Simulation summary

With r²SCAN, we obtain for Co₂NiPd₆ in #12 a number of electrons in occupied 3d states per Co atom of 7.5, an occupied Co 3d band center relative to the Fermi level of -2.98 eV, a number of electrons in occupied 3d states per Ni atom of 8.7, an occupied Ni 3d band center relative to the Fermi level of -2.16 eV, a number of electrons in occupied 4d states per Pd atom of 9.3 and an occupied Pd 4d band center relative to the Fermi level of -2.96 eV.
With r²SCAN, we obtain for CsAg(NO3)2 in C2/m a number of electrons in occupied 5p states per Cs atom of 6.0, a mean energy of the filled cesium 5p states measured from the valence band edge of -6.46 eV, a number of electrons in occupied 4d states per Ag atom of 9.9, a mean energy of the filled silver 4d states measured from the valence band edge of -1.23 eV, a number of electrons in occupied 2p states per N atom of 1.8 and a mean energy of the filled nitrogen 2p states measured from the valence band edge of -8.30 eV.
Calculations on Co₄Ni₇Cu in #164 with r²SCAN yield a number of electrons in occupied 3d states per Co atom of 7.7, an occupied Co 3d band center relative to the Fermi level of -2.98 eV, a number of electrons in occupied 3d states per Ni atom of 8.8, an occupied Ni 3d band center relative to the Fermi level of -2.37 eV, a number of electrons in occupied 3d states per Cu atom of 9.8 and an occupied Cu 3d band center relative to the Fermi level of -3.15 eV.
With r²SCAN, we obtain for PbC₄NH₅S₂ in #2 a number of electrons in occupied 2p states per N atom of 4.0, a mean energy of the filled nitrogen 2p states measured from the valence band edge of -6.13 eV, a number of electrons in occupied 1s states per H atom of 0.6, a mean energy of the filled hydrogen 1s states measured from the valence band edge of -6.78 eV, a number of electrons in occupied 6s states per Pb atom of 1.9 and a mean energy of the filled lead 6s states measured from the valence band edge of -7.28 eV.
Calculations on Y₄PtAsSe₂ in #10 with r²SCAN yield a number of electrons in occupied 4d states per Y atom of 2.0, an occupied Y 4d band center relative to the Fermi level of -3.12 eV, a number of electrons in occupied 5d states per Pt atom of 9.0, an occupied Pt 5d band center relative to the Fermi level of -3.66 eV, a number of electrons in occupied 4s states per As atom of 1.5 and an occupied As 4s band center relative to the Fermi level of -11.17 eV.
With r²SCAN, we obtain for RuSn₄ in #139 a number of electrons in occupied 4d states per Ru atom of 7.6, an occupied Ru 4d band center relative to the Fermi level of -2.34 eV, a number of electrons in occupied 5s states per Sn atom of 1.4, an occupied Sn 5s band center relative to the Fermi level of -7.66 eV, a number of electrons in occupied 5p states per Sn atom of 2.5 and an occupied Sn 5p band center relative to the Fermi level of -3.46 eV.
With r2SCAN+U, we obtain for Mn2OF3 in Cmcm a number of electrons in occupied 3d states per Mn atom of 5.0, a mean energy of the filled manganese 3d states measured from the valence band edge of -3.32 eV, a number of electrons in occupied 2p states per O atom of 5.1, a mean energy of the filled oxygen 2p states measured from the valence band edge of -3.37 eV, a number of electrons in occupied 2p states per F atom of 5.7 and a mean energy of the filled fluorine 2p states measured from the valence band edge of -5.35 eV.
With r2SCAN+U, we obtain for Ag7FeF12 in R-3 a number of electrons in occupied 4d states per Ag atom of 9.7, an occupied Ag 4d band center relative to the Fermi level of -1.64 eV, a number of electrons in occupied 3d states per Fe atom of 5.5, an occupied Fe 3d band center relative to the Fermi level of -6.62 eV, a number of electrons in occupied 2p states per F atom of 5.7 and an occupied F 2p band center relative to the Fermi level of -4.04 eV.
With r²SCAN, we obtain for ordered Sr₁.₂₅Ca₀.₇₅Si in #6 a number of electrons in occupied 3p states per Si atom of 4.4 and a mean energy of the filled silicon 3p states measured from the valence band edge of -0.86 eV.
Calculations on Ac₂NpO₆ in #58 with r2SCAN+U yield a number of electrons in occupied 5f states per Np atom of 3.6, a mean energy of the filled neptunium 5f states measured from the valence band edge of -1.20 eV, a number of electrons in occupied 2p states per O atom of 4.6 and a mean energy of the filled oxygen 2p states measured from the valence band edge of -1.79 eV.
Calculations on Ta₅Mo₃ in #10 with r²SCAN yield a number of electrons in occupied 5d states per Ta atom of 3.9, an occupied Ta 5d band center relative to the Fermi level of -2.02 eV, a number of electrons in occupied 4d states per Mo atom of 5.3 and an occupied Mo 4d band center relative to the Fermi level of -2.03 eV.
Calculations on Ti₄CrAl₃ in #123 with r²SCAN yield a number of electrons in occupied 3d states per Ti atom of 3.0, an occupied Ti 3d band center relative to the Fermi level of -1.69 eV, a number of electrons in occupied 3d states per Cr atom of 5.3, an occupied Cr 3d band center relative to the Fermi level of -1.50 eV, a number of electrons in occupied 3p states per Al atom of 2.4 and an occupied Al 3p band center relative to the Fermi level of -3.08 eV.
With r2SCAN+rVV10, we obtain for K₂OsBr₆ in #12 a number of electrons in occupied 3p states per K atom of 6.0, a mean energy of the filled potassium 3p states measured from the valence band edge of -13.37 eV, a number of electrons in occupied 5d states per Os atom of 6.3, a mean energy of the filled osmium 5d states measured from the valence band edge of -3.33 eV, a number of electrons in occupied 4p states per Br atom of 5.4 and a mean energy of the filled bromine 4p states measured from the valence band edge of -2.86 eV.
With r2SCAN+rVV10, we obtain for AgPbPuSe₃ in #11 a number of electrons in occupied 4d states per Ag atom of 9.8, a mean energy of the filled silver 4d states measured from the valence band edge of -4.45 eV, a number of electrons in occupied 6s states per Pb atom of 1.9, a mean energy of the filled lead 6s states measured from the valence band edge of -8.04 eV, a number of electrons in occupied 6p states per Pb atom of 1.5 and a number of electrons in occupied 6d states per Pu atom of 2.1.
Calculations on Ba₄RhAgZn₂ in #187 with r2SCAN+rVV10 yield a number of electrons in occupied 3d states per Zn atom of 10 and an occupied Zn 3d band center relative to the Fermi level of -7.43 eV.
With r²SCAN, we obtain for CaPt2Al3 in P6/mmm a number of electrons in occupied 5d states per Pt atom of 9.1, an occupied Pt 5d band center relative to the Fermi level of -4.03 eV, a number of electrons in occupied 3p states per Al atom of 2.4 and an occupied Al 3p band center relative to the Fermi level of -3.71 eV.
Calculations on Nd₂Mn₃Cu₉As₇ in #174 with r²SCAN yield a number of electrons in occupied 4s states per As atom of 1.6, an occupied As 4s band center relative to the Fermi level of -12.26 eV, a number of electrons in occupied 4p states per As atom of 4.2 and an occupied As 4p band center relative to the Fermi level of -4.38 eV.
Calculations on Y₃Rh₂Sn in #123 with r²SCAN yield a number of electrons in occupied 4d states per Y atom of 2.0, an occupied Y 4d band center relative to the Fermi level of -2.50 eV, a number of electrons in occupied 4d states per Rh atom of 8.4, an occupied Rh 4d band center relative to the Fermi level of -2.51 eV, a number of electrons in occupied 5s states per Sn atom of 1.4 and an occupied Sn 5s band center relative to the Fermi level of -7.65 eV.
With r²SCAN, we obtain for Zr₃Fe₈Ga in #160 a number of electrons in occupied 4p states per Ga atom of 2.6 and an occupied Ga 4p band center relative to the Fermi level of -3.26 eV.
With r²SCAN, we obtain for Y₄CoBi in #14 a number of electrons in occupied 6p states per Bi atom of 3.8 and an occupied Bi 6p band center relative to the Fermi level of -2.90 eV.
With r²SCAN, we obtain for HfMnSi in Pnma a number of electrons in occupied 5d states per Hf atom of 3.3, an occupied Hf 5d band center relative to the Fermi level of -2.49 eV, a number of electrons in occupied 3d states per Mn atom of 5.7, an occupied Mn 3d band center relative to the Fermi level of -2.79 eV, a number of electrons in occupied 3p states per Si atom of 3.2 and an occupied Si 3p band center relative to the Fermi level of -3.51 eV.
Calculations on ullmannite-type PdSbS with r²SCAN yield a number of electrons in occupied 4d states per Pd atom of 9.1, an occupied Pd 4d band center relative to the Fermi level of -3.58 eV, a number of electrons in occupied 5s states per Sb atom of 1.7, an occupied Sb 5s band center relative to the Fermi level of -9.32 eV, a number of electrons in occupied 5p states per Sb atom of 2.8 and an occupied Sb 5p band center relative to the Fermi level of -3.93 eV.
Calculations on Y5PtBi2 in Pnma with r2SCAN+rVV10 yield a number of electrons in occupied 4d states per Y atom of 2.0, an occupied Y 4d band center relative to the Fermi level of -2.09 eV, a number of electrons in occupied 5d states per Pt atom of 8.8, an occupied Pt 5d band center relative to the Fermi level of -3.85 eV, a number of electrons in occupied 6s states per Bi atom of 1.6 and an occupied Bi 6s band center relative to the Fermi level of -11.50 eV.
Calculations on Sc₆IrAg₅ in #65 with r²SCAN yield a number of electrons in occupied 3d states per Sc atom of 1.9, an occupied Sc 3d band center relative to the Fermi level of -1.97 eV, a number of electrons in occupied 5d states per Ir atom of 8.1, an occupied Ir 5d band center relative to the Fermi level of -2.89 eV, a number of electrons in occupied 4d states per Ag atom of 9.7 and an occupied Ag 4d band center relative to the Fermi level of -5.38 eV.